GGA-PBE gives LaSn in Cmcm, #63 an E_f of -0.81 eV/atom.
r²SCAN predicts that C14 HfOs2 has a magnetization M of 0.00 μ_B/atom.
DD-r²SCANH with spin-orbit coupling gives scheelite-type lead molybdate a calculated electronic band gap of 4.22 eV.
r²SCAN predicts that Ga2AlI5 in P21/c, #14 has a calculated min. direct gap of 3.09 eV.
r²SCAN predicts that a cubic Laves phase LaOs2(110) slab has a surface energy per unit area of 1.58 J/m^2.
r²SCAN gives Ni7Ga8 in Pm-3m, #221 a mass density of 8.59 g cm⁻³, a decomposition energy ΔEd (compound minus competing phases) of 57 meV atom⁻¹, an E_coh of 4.04 eV/atom and a density of states at the Fermi level of 0.41 per eV per atom.
PBEsol predicts that Al2O3: α-Al2O3 with 1 C and 1 H added, and 1 Al and 2 O removed, in charge state +2, structure be61da has an energy relative to the initial configuration of -1.40 eV.
r²SCAN+rVV10 gives LiVSe2 in P63/mmc (remark: the magnetic order is undecided) a magnetization M of 0.00 μ_B/atom.
r²SCAN predicts that Hf4OS in P63/mmc, #194 has a magnetization M of 0.00 μ_B/atom.
r²SCAN predicts that LuAlB2O6 in C2/c, #15 has an average volume per atom of 8.4 Å3/atom.
HSE06 predicts that KCl·H2O in Pmma, #51 has a calculated electronic band gap of 6.52 eV.
r²SCAN+rVV10 predicts that a ScRh3B(110) slab in Pm-3m, #221 has a surface energy per unit area of 2.60 J/m^2.
HSE06, with the vacuum from r²SCAN+rVV10 predicts that a copper aluminum ditelluride(110) slab in I-42d, #122 has an ionisation potential at the HSE06 level of 5.42 eV and a depth of the HSE06 conduction band minimum below the vacuum level of 3.15 eV.
r²SCAN+rVV10 gives a Cu3Au-type NaPb3(100) slab a surface energy per unit area of 0.47 J/m^2.
r²SCAN gives TmRhSi3 in Cmmm, #65 (remark: 4f moments left out) a magnetization M of 0.00 μ_B/atom.
effective-mass theory with HSE06 parameters and dopant level, in ionisation statistics predicts that GaP with 6×10¹⁵ cm⁻³ Be at +0.6% strain has a freeze-out temperature of 103 K.
PET-MAD corrected by r²SCAN, by classical dynamics gives LiCaH3 in Pnma, #62 (element: H, temperature: 600, vacancies: 2) a log₁₀ of the hydrogen self-diffusion coefficient (or its upper limit) from molecular dynamics with a DFT-corrected interatomic potential at 600 K with 2% of H sites vacant of -5.53 cm²/s, a log σ_ion (or upper bound) for H at T = 600 K and 2% H-site vacancy concentration of -0.19 log₁₀ of S/cm and an activation energy of hydrogen self-diffusion with 2% vacancies on the hydrogen sublattice from molecular dynamics with a DFT-corrected interatomic potential of 0.22 eV.
HSE06 gives Na2CoIrS4 in C2/m, #12 a calculated min. direct gap of 1.61 eV.
r²SCAN+rVV10 gives Yb3Au2Te4 in F-43m, #216 an E_f of -1.22 eV/atom.
r²SCAN+rVV10 predicts that a La4Lu(101) slab in I4/m, #87 has a work function Φ of 2.88 eV.
r²SCAN (Freysoldt) predicts that Si-doped AlGaN (81% Al, [Si] = 10^19.1 cm⁻³) grown at 1050 °C with Δμ(N) = −0.3 eV (remark: the most electrons that any dose of the donor gives) has a log10 of the doping limit in cm⁻³ of 16.80.
r²SCAN gives lithium aluminum disulfide in P1, #1 (non-spin-polarized) a mass density of 2.06 g cm⁻³ and an E_coh of 4.21 eV/atom.
r²SCAN predicts that NaLiBa2V2O8 in P-3m1, #164 has a calculated min. direct gap of 4.14 eV.
r²SCAN+rVV10 gives Hf2N2Po in P63/mmc, #194 a magnetization M of 0.00 μ_B/atom.